Relaxed structures from a DFT study of B on Ga's site next to Mn on Ga's site in GaN (P63mc)

They can include metastable forms, forms that only their symmetry keeps from distorting, and reference structures, such as a clean host or a free molecule. Many lattices were held, and may come from another functional. Learned potentials proposed many of the starting structures, and made any amorphous part.

A supercell with the defect (1 B, 34 Ga, 1 Mn and 36 N atoms, charge -1, net moment 5 μB), relaxed in r2SCAN:
72
Lattice="-7.9599 2.7574 5.1846 7.9599 -2.7574 5.1846 4.7759 8.2721 5.1846" pbc="T T T"
N -0.019 1.826 1.957
Ga 1.597 0.891 2.523
Ga -1.613 0.918 2.604
N 6.342 -1.842 4.542
N 1.576 0.913 4.508
N -3.107 3.643 4.506
N -1.645 0.912 4.561
N 4.781 0.911 4.571
N 0.03 3.671 4.552
N 3.217 3.715 4.567
Ga 4.753 -0.933 5.183
Ga -0.016 1.823 5.182
Ga 3.171 1.845 5.179
Ga 6.392 1.807 5.184
Ga -3.271 1.868 5.18
Ga -1.589 4.576 5.183
Ga 1.608 4.605 5.191
Ga 4.83 4.624 5.191
Ga 3.257 7.358 5.184
N 6.351 7.35 6.865
N 4.741 -0.94 7.146
N -3.191 1.841 7.133
N 0.011 1.815 7.149
N 6.38 1.833 7.132
N -1.583 4.583 7.145
N 1.586 4.607 7.14
N 4.791 4.585 7.135
N 7.96 4.596 7.138
N -0.001 7.377 7.145
N 3.183 7.352 7.134
N 3.155 1.826 7.157
N -4.773 4.6 7.23
Ga 4.805 6.446 7.708
Ga 7.918 6.459 7.697
Ga -1.603 0.918 7.773
Ga 1.583 0.852 7.845
Ga 4.779 0.915 7.777
Ga 7.969 0.907 7.779
Ga -3.194 3.683 7.789
Ga 0.011 3.658 7.78
Ga 3.185 3.686 7.789
Ga 6.375 3.667 7.787
Ga 9.56 3.682 7.776
Ga -4.77 6.43 7.784
Ga -1.588 6.427 7.766
Ga 1.589 6.445 7.783
Ga -0.053 9.215 7.829
N 0.03 3.614 9.736
N 6.386 3.676 9.743
N 9.595 3.691 9.735
N 3.179 3.77 9.707
N -1.577 6.408 9.721
N 7.939 6.443 9.67
N 1.55 6.487 9.74
N 4.788 6.452 9.677
N 1.491 0.564 9.792
N -2.977 9.277 9.817
N -0.247 9.318 9.812
Mn 3.119 1.791 10.348
Ga 6.362 7.359 10.345
B -1.637 10.109 10.345
Ga 0.03 1.74 10.372
Ga 1.593 4.61 10.366
Ga 4.772 4.607 10.36
Ga 7.977 4.615 10.362
Ga 3.188 7.345 10.365
Ga -0.053 7.417 10.371
N 1.593 4.601 12.327
N 4.783 4.615 12.335
N 3.209 7.339 12.336
N 6.363 7.341 12.275
Ga 4.82 6.449 13.014

A supercell with the defect (1 B, 34 Ga, 1 Mn and 36 N atoms, charge -1, net moment 5 μB), relaxed in HSE06:
72
Lattice="-7.9599 2.7574 5.1846 7.9599 -2.7574 5.1846 4.7759 8.2721 5.1846" pbc="T T T"
N -0.019 1.825 1.957
Ga 1.597 0.893 2.524
Ga -1.613 0.916 2.604
N 6.339 -1.844 4.542
N 1.577 0.913 4.511
N -3.091 3.633 4.501
N -1.642 0.909 4.56
N 4.781 0.911 4.575
N 0.032 3.671 4.552
N 3.217 3.717 4.571
Ga 4.752 -0.934 5.182
Ga -0.015 1.823 5.181
Ga 3.172 1.845 5.18
Ga 6.391 1.807 5.185
Ga -3.266 1.866 5.178
Ga -1.586 4.575 5.181
Ga 1.608 4.605 5.191
Ga 4.83 4.625 5.192
Ga 3.255 7.358 5.184
N 6.351 7.351 6.864
N 4.742 -0.942 7.146
N -3.191 1.841 7.133
N 0.009 1.815 7.15
N 6.381 1.834 7.133
N -1.583 4.583 7.147
N 1.584 4.607 7.14
N 4.792 4.586 7.135
N 7.96 4.596 7.137
N -0.002 7.377 7.146
N 3.182 7.351 7.135
N 3.156 1.826 7.161
N -4.773 4.601 7.246
Ga 4.804 6.446 7.706
Ga 7.92 6.458 7.693
Ga 1.579 0.85 7.843
Ga -1.604 0.917 7.772
Ga 4.781 0.913 7.776
Ga 7.968 0.907 7.778
Ga -3.193 3.682 7.792
Ga 0.01 3.658 7.78
Ga 3.184 3.688 7.788
Ga 6.375 3.668 7.786
Ga 9.559 3.681 7.775
Ga -4.769 6.432 7.787
Ga -1.589 6.427 7.766
Ga 1.588 6.444 7.782
Ga -0.054 9.216 7.827
N 0.029 3.614 9.737
N 6.385 3.677 9.743
N 9.594 3.69 9.735
N 3.178 3.782 9.703
N -1.579 6.409 9.722
N 7.939 6.443 9.67
N 1.549 6.489 9.74
N 4.789 6.454 9.677
N 1.483 0.564 9.79
N -2.977 9.278 9.818
N -0.247 9.32 9.812
Mn 3.128 1.789 10.35
Ga 6.362 7.36 10.344
B -1.638 10.107 10.345
Ga 0.023 1.736 10.372
Ga 1.592 4.611 10.365
Ga 4.771 4.61 10.358
Ga 7.975 4.615 10.36
Ga 3.187 7.344 10.363
Ga -0.055 7.417 10.37
N 1.593 4.601 12.328
N 4.783 4.616 12.337
N 3.208 7.339 12.337
N 6.362 7.341 12.274
Ga 4.82 6.45 13.012

A supercell with the defect (1 B, 34 Ga, 1 Mn and 36 N atoms, charge -1, net moment 5 μB), relaxed in PBEsol:
72
Lattice="-7.9599 2.7574 5.1846 7.9599 -2.7574 5.1846 4.7759 8.2721 5.1846" pbc="T T T"
N -0.019 1.826 1.957
Ga 1.598 0.89 2.515
Ga -1.613 0.919 2.605
N 6.346 -1.84 4.542
N 1.576 0.913 4.502
N -3.125 3.653 4.512
N -1.648 0.916 4.561
N 4.78 0.912 4.568
N 0.026 3.672 4.552
N 3.217 3.716 4.564
Ga 4.754 -0.932 5.183
Ga -0.016 1.823 5.181
Ga 3.171 1.844 5.176
Ga 6.39 1.806 5.185
Ga -3.277 1.872 5.181
Ga -1.595 4.577 5.183
Ga 1.607 4.604 5.191
Ga 4.829 4.625 5.19
Ga 3.259 7.36 5.184
N 6.352 7.346 6.858
N 4.741 -0.939 7.148
N -3.191 1.841 7.133
N 6.378 1.832 7.134
N -1.584 4.583 7.145
N 1.586 4.605 7.141
N 4.79 4.584 7.135
N 7.961 4.595 7.138
N -0.001 7.377 7.147
N 3.183 7.353 7.135
N 0.013 1.815 7.15
N 3.155 1.826 7.152
N -4.772 4.6 7.21
Ga 4.805 6.445 7.708
Ga 7.92 6.458 7.698
Ga -1.601 0.919 7.773
Ga 4.775 0.917 7.78
Ga 7.968 0.907 7.78
Ga -3.194 3.683 7.786
Ga 0.011 3.658 7.78
Ga 3.184 3.683 7.79
Ga 6.375 3.668 7.786
Ga 9.561 3.681 7.776
Ga -4.77 6.43 7.78
Ga -1.588 6.427 7.767
Ga 1.59 6.444 7.783
Ga -0.053 9.216 7.831
Ga 1.587 0.855 7.85
N 0.028 3.616 9.735
N 6.386 3.677 9.743
N 9.597 3.691 9.736
N 3.18 3.753 9.712
N -1.578 6.408 9.722
N 7.94 6.443 9.671
N 1.552 6.485 9.74
N 4.787 6.451 9.677
N 1.503 0.565 9.799
N -2.97 9.281 9.82
N -0.252 9.319 9.815
Mn 3.111 1.793 10.348
Ga 6.362 7.359 10.345
Ga 0.037 1.742 10.373
Ga 1.593 4.604 10.366
Ga 4.771 4.604 10.361
Ga 7.977 4.615 10.362
Ga 3.187 7.346 10.365
Ga -0.051 7.415 10.371
B -1.632 10.102 10.35
N 1.592 4.6 12.327
N 4.783 4.616 12.336
N 3.21 7.339 12.337
N 6.364 7.344 12.276
Ga 4.821 6.451 13.015

A supercell with the defect (1 B, 34 Ga, 1 Mn and 36 N atoms, charge -1, net moment 5 μB), relaxed in RPBE:
72
Lattice="-7.9599 2.7574 5.1846 7.9599 -2.7574 5.1846 4.7759 8.2721 5.1846" pbc="T T T"
N -0.02 1.826 1.957
Ga 1.598 0.887 2.513
Ga -1.614 0.918 2.606
N 6.345 -1.84 4.543
N 1.575 0.913 4.499
N -3.127 3.655 4.511
N -1.652 0.916 4.563
N 4.779 0.912 4.569
N 0.026 3.672 4.553
N 3.218 3.717 4.564
Ga 4.753 -0.933 5.184
Ga -0.018 1.822 5.181
Ga 3.169 1.845 5.174
Ga 6.392 1.805 5.184
Ga -3.281 1.872 5.18
Ga -1.596 4.577 5.184
Ga 1.607 4.605 5.191
Ga 4.83 4.624 5.189
Ga 3.263 7.359 5.183
N 6.352 7.346 6.85
N 4.739 -0.939 7.149
N -3.191 1.841 7.133
N 0.015 1.813 7.15
N 6.379 1.832 7.134
N -1.583 4.583 7.145
N 1.587 4.606 7.141
N 4.79 4.583 7.136
N 7.962 4.595 7.139
N 0 7.379 7.147
N 3.184 7.352 7.135
N 3.153 1.827 7.151
N -4.772 4.6 7.211
Ga 4.807 6.446 7.707
Ga 7.918 6.459 7.696
Ga -1.602 0.919 7.773
Ga 4.774 0.918 7.778
Ga 7.968 0.906 7.78
Ga -3.194 3.683 7.786
Ga 0.012 3.657 7.779
Ga 3.185 3.683 7.79
Ga 6.376 3.667 7.788
Ga 9.562 3.682 7.777
Ga -4.77 6.43 7.779
Ga -1.587 6.427 7.766
Ga 1.591 6.444 7.784
Ga -0.054 9.216 7.835
Ga 1.587 0.855 7.852
N 0.03 3.613 9.735
N 6.388 3.677 9.745
N 9.599 3.692 9.737
N 3.181 3.757 9.713
N -1.576 6.405 9.721
N 7.939 6.444 9.668
N 1.551 6.487 9.742
N 4.788 6.452 9.675
N 1.5 0.557 9.801
N -2.965 9.281 9.823
N -0.259 9.322 9.818
Mn 3.101 1.795 10.343
Ga 6.363 7.36 10.344
Ga 0.038 1.74 10.372
Ga 1.593 4.607 10.367
Ga 4.773 4.606 10.362
Ga 7.98 4.616 10.363
Ga 3.189 7.345 10.366
Ga -0.052 7.417 10.371
B -1.632 10.1 10.352
N 1.592 4.601 12.327
N 4.783 4.617 12.336
N 3.212 7.338 12.338
N 6.364 7.344 12.273
Ga 4.823 6.451 13.019
